## bare θ-TaN(0001), ending in Ta, surface Ta atom (bonded to 3 N, and to 2 O and C of the adsorbate; 0.1 Å above the adsorbate-free surface's top heavy atom) beside reacted HCOOH (split into CH2O (on Ta) and O (on Ta)), coverage 1.12 per nm²
r2SCAN+rVV10 results
remark: the surface is metastable, as it has a lower form; other products may be lower
length of the Ta–N bond: 2.27 Å
shortest Ta(surface)–O(adsorbate) bond length: 2.14 Å
longest Ta–O bond length to the adsorbate: 2.31 Å
distance from surface Ta to the bonded C atom of the adsorbate: 2.28 Å